Calculated properties

At the r²SCAN+U level, Pt2TiO6 (space group P42/mnm, #136) shows a Debye velocity vD of 3.29 km s⁻¹, a maximum speed of sound in any direction of 7.34 km s⁻¹, a minimum sound velocity over all directions of 1.36 km s⁻¹, a polycrystalline acoustic impedance of 58.1 MRayl and a Cahill's glass limit of the phonon thermal conductivity at 300 K of 1.18 W/mK.
At the r²SCAN+rVV10 level, Be2PoTe (space group P-4m2, #115) shows a Debye velocity vD of 2.74 km s⁻¹, a maximum speed of sound in any direction of 4.40 km s⁻¹, a minimum sound velocity over all directions of 2.11 km s⁻¹, a polycrystalline acoustic impedance of 26.0 MRayl and a Cahill's glass limit of the phonon thermal conductivity at 300 K of 0.59 W/mK.
According to r²SCAN+rVV10, zinc-blende AlP (space group F-43m) has a Debye velocity vD of 5.14 km s⁻¹, a maximum speed of sound in any direction of 8.76 km s⁻¹, a minimum sound velocity over all directions of 3.83 km s⁻¹, a polycrystalline acoustic impedance of 19.4 MRayl and a Cahill's glass limit of the phonon thermal conductivity at 300 K of 1.06 W/mK.
At the DFT-r2SCAN level, LuVIr2Sb2 (space group I-42d, #122) shows a Debye velocity vD of 2.68 km s⁻¹, a maximum speed of sound in any direction of 4.62 km s⁻¹, a minimum sound velocity over all directions of 2.36 km s⁻¹, a polycrystalline acoustic impedance of 53.3 MRayl and a Cahill's glass limit of the phonon thermal conductivity at 300 K of 0.65 W/mK.
According to DFT-r2SCAN, ZnAlON (space group R3m, #160) has a Debye velocity vD of 4.70 km s⁻¹, a maximum speed of sound in any direction of 8.90 km s⁻¹, a minimum sound velocity over all directions of 3.16 km s⁻¹, a polycrystalline acoustic impedance of 37.0 MRayl and a Cahill's glass limit of the phonon thermal conductivity at 300 K of 1.40 W/mK.
At the r²SCAN+rVV10 level, BaBe8As2P4 (space group Immm, #71) shows a Debye velocity vD of 4.76 km s⁻¹, a maximum speed of sound in any direction of 7.46 km s⁻¹, a minimum sound velocity over all directions of 3.86 km s⁻¹, a polycrystalline acoustic impedance of 24.7 MRayl and a Cahill's glass limit of the phonon thermal conductivity at 300 K of 1.17 W/mK.
According to DFT-r2SCAN, magnesium germanium nitride (space group I-42d, #122) has a Debye velocity vD of 4.86 km s⁻¹, a maximum speed of sound in any direction of 8.81 km s⁻¹, a minimum sound velocity over all directions of 3.03 km s⁻¹, a polycrystalline acoustic impedance of 35.2 MRayl and a Cahill's glass limit of the phonon thermal conductivity at 300 K of 1.38 W/mK.
At the DFT-r2SCAN level, Hf2TaO2N3 (space group Cmcm, #63) shows a Debye velocity vD of 3.46 km s⁻¹, a maximum speed of sound in any direction of 6.53 km s⁻¹, a minimum sound velocity over all directions of 2.12 km s⁻¹, a polycrystalline acoustic impedance of 56.6 MRayl and a Cahill's glass limit of the phonon thermal conductivity at 300 K of 1.04 W/mK.
At the DFT-r2SCAN level, BeB2S4 (space group I-4, #82) shows a Debye velocity vD of 5.91 km s⁻¹, a maximum speed of sound in any direction of 9.36 km s⁻¹, a minimum sound velocity over all directions of 4.40 km s⁻¹, a polycrystalline acoustic impedance of 23.1 MRayl and a Cahill's glass limit of the phonon thermal conductivity at 300 K of 1.37 W/mK.
According to r²SCAN+U, ZnNi3O7 (space group R-3, #148) has a Debye velocity vD of 2.96 km s⁻¹, a maximum speed of sound in any direction of 8.04 km s⁻¹, a minimum sound velocity over all directions of 1.71 km s⁻¹, a polycrystalline acoustic impedance of 31.7 MRayl and a Cahill's glass limit of the phonon thermal conductivity at 300 K of 1.21 W/mK.
At the DFT-r2SCAN level, Sc2ZrO5 (space group Cmcm) shows a Debye velocity vD of 4.52 km s⁻¹, a maximum speed of sound in any direction of 8.43 km s⁻¹, a minimum sound velocity over all directions of 2.64 km s⁻¹, a polycrystalline acoustic impedance of 32.0 MRayl and a Cahill's glass limit of the phonon thermal conductivity at 300 K of 1.23 W/mK.
According to DFT-r2SCAN, HfTaWB2 (space group P4/mbm, #127) (remark: metallic, and in good metals electrons carry most of the heat) has a Debye velocity vD of 3.97 km s⁻¹, a maximum speed of sound in any direction of 6.05 km s⁻¹, a minimum sound velocity over all directions of 3.31 km s⁻¹, a polycrystalline acoustic impedance of 87.4 MRayl and a Cahill's glass limit of the phonon thermal conductivity at 300 K of 1.14 W/mK.
At the DFT-r2SCAN level, Mg4Zr13O30 (space group P-1, #2) shows a Debye velocity vD of 4.00 km s⁻¹, a maximum speed of sound in any direction of 8.07 km s⁻¹, a minimum sound velocity over all directions of 2.55 km s⁻¹, a polycrystalline acoustic impedance of 37.9 MRayl and a Cahill's glass limit of the phonon thermal conductivity at 300 K of 1.25 W/mK.
At the r²SCAN+rVV10 level, Ba8AgP5 (space group P2221) shows a Debye velocity vD of 2.20 km s⁻¹, a maximum speed of sound in any direction of 3.85 km s⁻¹, a minimum sound velocity over all directions of 1.66 km s⁻¹, a polycrystalline acoustic impedance of 17.0 MRayl and a Cahill's glass limit of the phonon thermal conductivity at 300 K of 0.39 W/mK.
According to DFT-r2SCAN, CsRbZrTe3 (space group P21/c) has a Debye velocity vD of 1.21 km s⁻¹, a maximum speed of sound in any direction of 2.97 km s⁻¹, a minimum sound velocity over all directions of 0.65 km s⁻¹, a polycrystalline acoustic impedance of 10.9 MRayl and a Cahill's glass limit of the phonon thermal conductivity at 300 K of 0.22 W/mK.
According to r²SCAN+U, Na2AgCu3O6 (space group C2/m) has a Debye velocity vD of 2.34 km s⁻¹, a maximum speed of sound in any direction of 7.73 km s⁻¹, a minimum sound velocity over all directions of 1.58 km s⁻¹, a polycrystalline acoustic impedance of 23.5 MRayl and a Cahill's glass limit of the phonon thermal conductivity at 300 K of 0.90 W/mK.